First-principles data

PBEsol+DMFT gives TiWO4 (space group C2/m) a largest screened d-shell local moment in the paramagnetic phase of 0.044 Bohr magnetons, a max. d-shell μ_inst of 1.204 Bohr magnetons and an effective mass enhancement of 1.032.
PBEsol+DMFT gives NbW₂S₄Se₂ (space group P3̄m1, #164) a largest screened d-shell local moment in the paramagnetic phase of 0.136 Bohr magnetons, a max. d-shell μ_inst of 1.674 Bohr magnetons and an effective mass enhancement of 1.054.
PBEsol+DMFT predicts that Ta₂Mn₃Al (space group Cmmm, #65) (+2.4% biaxial strain in the (001) plane, other dimensions held) has a largest screened d-shell local moment in the paramagnetic phase of 0.760 Bohr magnetons, a max. d-shell μ_inst of 2.006 Bohr magnetons and an effective mass enhancement of 1.729.
PBEsol+DMFT gives B20 CoSi (space group P213) (-1% uniaxial strain along [111]) a largest screened d-shell local moment in the paramagnetic phase of 0.057 Bohr magnetons, a max. d-shell μ_inst of 1.313 Bohr magnetons and an effective mass enhancement of 1.265.
PBEsol+DMFT predicts that Fe₂AgGa₃ (space group P4/mmm, #123) has a largest screened d-shell local moment in the paramagnetic phase of 0.557 Bohr magnetons, a max. d-shell μ_inst of 1.774 Bohr magnetons and an effective mass enhancement of 1.668.
PBEsol+DMFT gives NiTa₂O₆ (space group P4̄2₁m, #113) a largest screened d-shell local moment in the paramagnetic phase of 1.860 Bohr magnetons and a max. d-shell μ_inst of 1.905 Bohr magnetons.
PBEsol+DMFT predicts that Ti₂Ag (space group I4/mmm, #139) (+1.5% uniaxial strain along [100], other dimensions held) has a largest screened d-shell local moment in the paramagnetic phase of 0.109 Bohr magnetons, a max. d-shell μ_inst of 1.681 Bohr magnetons and an effective mass enhancement of 1.175.
PBEsol+DMFT predicts that LuNi₃Si₂ (space group P6/mmm, #191) (+1% biaxial strain in the (0001) plane) has a largest screened d-shell local moment in the paramagnetic phase of 0.069 Bohr magnetons, a max. d-shell μ_inst of 0.997 Bohr magnetons and an effective mass enhancement of 1.194.
PBEsol+DMFT gives Ta₄V₂FeRu (space group P4/mmm, #123) a largest screened d-shell local moment in the paramagnetic phase of 0.337 Bohr magnetons, a max. d-shell μ_inst of 1.834 Bohr magnetons and an effective mass enhancement of 1.282.
PBEsol+DMFT predicts that La₄CuO₇ (space group C2/m, #12) has a largest screened d-shell local moment in the paramagnetic phase of 0.100 Bohr magnetons, a max. d-shell μ_inst of 0.742 Bohr magnetons and an effective mass enhancement of 1.406.
PBEsol+DMFT gives NiPtSi₂ (space group Pmc2₁, #26) a largest screened d-shell local moment in the paramagnetic phase of 0.014 Bohr magnetons, a max. d-shell μ_inst of 0.972 Bohr magnetons and an effective mass enhancement of 1.062.
PBEsol+DMFT predicts that Ca2TcO4 (space group I4/mmm) has a largest screened d-shell local moment in the paramagnetic phase of 1.152 Bohr magnetons, a max. d-shell μ_inst of 2.030 Bohr magnetons and an effective mass enhancement of 2.549.
PBEsol+DMFT gives Fe3B (space group Pnma) a largest screened d-shell local moment in the paramagnetic phase of 1.229 Bohr magnetons, a max. d-shell μ_inst of 2.095 Bohr magnetons and an effective mass enhancement of 2.315.
PBEsol+DMFT predicts that ZrCoZn5 (space group P4/mmm) has a largest screened d-shell local moment in the paramagnetic phase of 0.345 Bohr magnetons, a max. d-shell μ_inst of 1.348 Bohr magnetons and an effective mass enhancement of 1.282.
PBEsol+DMFT predicts that ordered Ba₀.₅Sr₀.₅NbO₃ (space group Imm2, #44) (on the lattice of BaSrTi2O6) has a largest screened d-shell local moment in the paramagnetic phase of 0.140 Bohr magnetons, a max. d-shell μ_inst of 1.480 Bohr magnetons and an effective mass enhancement of 1.179.
PBEsol+DMFT gives Mn₃Co₅ (space group Pmm2, #25) (+3% biaxial strain in the (001) plane) a largest screened d-shell local moment in the paramagnetic phase of 0.936 Bohr magnetons, a max. d-shell μ_inst of 2.306 Bohr magnetons and an effective mass enhancement of 1.814.
PBEsol+DMFT gives Rb2LiCrI6 (space group P-3m1) a largest screened d-shell local moment in the paramagnetic phase of 3.332 Bohr magnetons and a max. d-shell μ_inst of 3.517 Bohr magnetons.
PBEsol+DMFT gives Ni₃Sn₂Sb (space group P4/mmm, #123) a largest screened d-shell local moment in the paramagnetic phase of 0.033 Bohr magnetons, a max. d-shell μ_inst of 0.937 Bohr magnetons and an effective mass enhancement of 1.201.
PBEsol+DMFT gives TiCo (space group P4/mmm, #123) (on the lattice of TiIr) a largest screened d-shell local moment in the paramagnetic phase of 0.396 Bohr magnetons, a max. d-shell μ_inst of 1.638 Bohr magnetons and an effective mass enhancement of 1.532.
PBEsol+DMFT gives LaCoH5 (space group Immm) a largest screened d-shell local moment in the paramagnetic phase of 0.222 Bohr magnetons, a max. d-shell μ_inst of 1.312 Bohr magnetons and an effective mass enhancement of 1.517.
PBEsol+DMFT predicts that RuNi₅ (space group Amm2, #38) (+1.2% biaxial strain in the (010) plane) has a largest screened d-shell local moment in the paramagnetic phase of 0.375 Bohr magnetons, a max. d-shell μ_inst of 1.569 Bohr magnetons and an effective mass enhancement of 1.970.
PBEsol+DMFT gives RuIn2 (space group Fddd) a largest screened d-shell local moment in the paramagnetic phase of 0.000 Bohr magnetons, a max. d-shell μ_inst of 1.470 Bohr magnetons and an effective mass enhancement of 1.175.
PBEsol+DMFT gives Hf₂V₂C₃N (space group R3̄m, #166) a largest screened d-shell local moment in the paramagnetic phase of 0.174 Bohr magnetons, a max. d-shell μ_inst of 1.761 Bohr magnetons and an effective mass enhancement of 1.243.
PBEsol+DMFT gives VAg5 (space group P2/m) (at 6 GPa) a largest screened d-shell local moment in the paramagnetic phase of 3.459 Bohr magnetons and a max. d-shell μ_inst of 3.604 Bohr magnetons.
PBEsol+DMFT gives Cr₂Co₃Ir₃ (space group Fmmm, #69) a largest screened d-shell local moment in the paramagnetic phase of 0.850 Bohr magnetons, a max. d-shell μ_inst of 2.202 Bohr magnetons and an effective mass enhancement of 1.657.
PBEsol+DMFT predicts that Co₃CuAl₂ (space group P3m1, #156) (at 4.5 GPa) has a largest screened d-shell local moment in the paramagnetic phase of 0.516 Bohr magnetons, a max. d-shell μ_inst of 1.503 Bohr magnetons and an effective mass enhancement of 1.778.
PBEsol+DMFT gives Ir₂Co₃PtAl₂ (space group Pmmm, #47) (-0.5% biaxial strain in the (001) plane) a largest screened d-shell local moment in the paramagnetic phase of 0.756 Bohr magnetons, a max. d-shell μ_inst of 1.608 Bohr magnetons and an effective mass enhancement of 1.800.
PBEsol+DMFT gives CoAsS (space group P2₁/c, #14) (on the lattice of CoPS) a largest screened d-shell local moment in the paramagnetic phase of 0.005 Bohr magnetons and a max. d-shell μ_inst of 1.295 Bohr magnetons.
PBEsol+DMFT predicts that Pt4NiAl2Si3 (space group Amm2) has a largest screened d-shell local moment in the paramagnetic phase of 0.027 Bohr magnetons, a max. d-shell μ_inst of 0.925 Bohr magnetons and an effective mass enhancement of 1.019.
PBEsol+DMFT predicts that Ruddlesden–Popper Sr₃Ru₂O₇ (space group I4/mmm, #139) has a largest screened d-shell local moment in the paramagnetic phase of 1.200 Bohr magnetons, a max. d-shell μ_inst of 1.834 Bohr magnetons and an effective mass enhancement of 2.615.
PBEsol+DMFT predicts that MgMnAu₄Zn₂ (space group P4/mmm, #123) has a largest screened d-shell local moment in the paramagnetic phase of 3.679 Bohr magnetons and a max. d-shell μ_inst of 3.776 Bohr magnetons.
PBEsol+DMFT gives Rb₂MnCl₄ (space group I4/mmm, #139) a largest screened d-shell local moment in the paramagnetic phase of 4.843 Bohr magnetons and a max. d-shell μ_inst of 4.859 Bohr magnetons.